Computed values

Within DD-PBE0 on HSE06 geometries, a nearest-neighbor Se(As)–V(Ga) pair in zinc-blende gallium monoarsenide (charge -1, spin 1/2, about Cs symmetry, nucleus: Ga with 4 As at 2.43 to 2.48 Å, 2.43 Å from the atom with the most spin, mean of 2 alike) (remark: probably depends on the cell's size) is found to have a Voronoi spin population of the atom of 0.009 electrons.
The reaction O-Si(NCO)3* + NH3 → O-Si(NCO)2(NH2)* + HNCO (co-reactant's ligand exchange; following O-H* + Si(NCO)4 → O-Si(NCO)3* + HNCO; the grafted Si is bonded to one O of the surface) on (101) surface of α-cristobalite SiO2 with 4.9 Q³ silanols per nm² (A_cell = 1.63 nm²) was studied in HSE06-D3(BJ)//r²SCAN+rVV10 (remark: not checked against measurements; other bonds change too; the reference surface relaxed to a lower form), where its final-state energy with the by-product desorbed, referenced to the isolated reactants equals 0.34 eV, its reaction energy from isolated reactants to adsorbed products (before desorption) equals -0.33 eV and its energy of desorption of the volatile reaction product equals 0.67 eV.
A nearest-neighbor Ge(Ga)–V(Ga) pair in wurtzite gallium mononitride in #186 (net spin moment: 1 μB for charge -1, 0 μB for charge -2) was studied in DD-r²SCAN + one-dimensional multiphonon theory with HSE06 coupling (remark: such values missed their lab check badly, and real capture can be far faster), where its direct multiphonon electron capture cross-section at 300 K, charge state -1 equals 2.3e-20 cm².
an interfacial N dangling bond backed by three Ga, with F added, in Al2O3/GaN(0001) (1.3 Å deep in GaN, interface 2, N-face (000-1) GaN/Al2O3) was studied in HSE (remark: one site in one model), where its shortest bond length of the F atom, to N, charge state 0 equals 1.437 Å.
Within r²SCAN molecular dynamics, the recoil ejection of O from the surface of fluorinated bixbyite Y2O3(111), with 9.3 F per nm² (kick along the outward normal to the O atom, which has 3 O-Y bonds to the surface and lies 0.35 Å below the highest atom, 1.94 nm² cell at 0 K, one trajectory after a recoil of 10.97 eV) is found to have an outward normal displacement of O at t = 50.41 fs of 3.54 Å and an outward normal displacement of O at t = 62.06 fs of 4.07 Å.
A free-standing 0.37 nm thick (10-10) film of NbSi2 in P6222 (5 atomic layers, both faces Si-terminated and cut 0.66 Å above the next Si layer, 300 K, current along [0001]) was studied in PBEsol + non-self-consistent spin-orbit coupling on rescaled r²SCAN geometries (remark: not checked against measurements), where its Sharvin conductance per unit width with EF shifted by +0.2 eV equals 2.54 G₀/nm.
A nearest-neighbor Al(Ge)–V(O) pair in hexagonal germanium(IV) oxide (defect charge of +1) was studied in r²SCAN (remark: such values missed their lab check), where its initial-state chemical shift of the oxygen 1s binding energy for one atom 4.7 Å from the centre of the defect, referenced to the perfect lattice equals 0.96 eV, its initial-state chemical shift of the oxygen 1s binding energy for one atom 4.8 Å from the centre of the defect, referenced to the perfect lattice equals 1.60 eV, its initial-state chemical shift of the germanium 2p binding energy for one atom 4.8 Å from the centre of the defect, referenced to the perfect lattice equals 0.69 eV, its initial-state chemical shift of the oxygen 1s binding energy for one atom 5.2 Å from the centre of the defect, referenced to the perfect lattice equals 0.87 eV and its initial-state chemical shift of the germanium 2p binding energy for one atom 6.2 Å from the centre of the defect, referenced to the perfect lattice equals 0.99 eV.
Within HSE06 on r²SCAN geometries, an In atom (bonded to 6 O; 2.61 Å from the defect) at interstitial H (charge +1; as a hydroxyl; nearest metals Zn at 2.3 Å, In at 2.5 Å, In at 2.6 Å, In at 2.8 Å and In at 2.9 Å) in amorphous indium zinc oxide with an atomic In:Zn ratio of 1:2 (remark: such values missed their lab check, which had only other elements; a learned potential made the glass) is found to have a C_Q (e²qQ/h) of ¹¹⁵In of 79 MHz.